Simulation summary

r2SCAN gives O_i near the a-ZrO$_2$/a-Al$_2$O$_3$ interface (1.2 Å into the amorphous Al2O3 from interface 2, bonded to 1 Al + 1 O + 1 Zr at charge 0, bonded to 2 Al + 1 Zr at charge -2) (remark: one site in one model; the defect moves or rebonds away from this site; not converged with the cell's size; its depth differs with its charge; the same calculation in HSE06 missed its lab check) a Fermi level above the amorphous ZrO$_2$ VBM at which charge states 0 and -2 have equal formation energy of 1.38 eV.